Computed values

formula  case  theory  remark  solution energy (taking up hexagonal Nd2O3 and giving off monoclinic HfO2) [eV per Nd]  abs. change in face-to-face E$_{vac}$ offset (doped vs. undoped) [eV]
m-HfO$_2$ ($\bar{1}$11) slab in vacuum (P21/c, 6 cation layers)  bare, defects per 44 Å²: 2 Nd on Hf and 1 V_O, dopant position: middle layers  r2SCAN+rVV10  not checked against measurements  0.990  0.44